Tb3Fe2Ni7 [R-3m] / r²SCAN / formation energy per atom -0.3 eV/atom
BeAl2SiN4 [Pc] / r²SCAN / formation energy per atom -1.5 eV/atom